Computed values

Calculations on monoclinic Rb$_{3}$DyTm$_{2}$O$_{6}$ (C2/m) with DFT-r2SCAN yield a mean electron mass of 0.58 m_e.

With r2SCAN+U, we obtain for orthorhombic Mn$_{2}$P$_{4}$O$_{13}$ (C222$_{1}$) a mean electron mass of 6.20 m_e.

With r2SCAN+rVV10, we obtain for triclinic NaHS$_{4}$ (P$\bar{1}$) a mean electron mass of 4.00 m_e.

Calculations on trigonal AgTaMoO$_{6}$ (P$\bar{3}$1c) with DFT-r2SCAN yield a mean electron mass of 1.90 m_e.

Calculations on Ga4SnO7 (Pmn21) with DFT-r2SCAN yield a mean electron mass of 0.76 m_e.

With DFT-r2SCAN, we obtain for tetragonal rubidium germanide (I4$_{1}$/acd) a mean electron mass of 0.43 m_e.

Calculations on monoclinic MgV$_{3}$O(PO$_{4}$)$_{3}$ (P2$_{1}$) with r2SCAN+U yield a mean electron mass of 8.50 m_e.

With DFT-r2SCAN, we obtain for Li3NbO4 (I-43m) a mean electron mass of 1.90 m_e.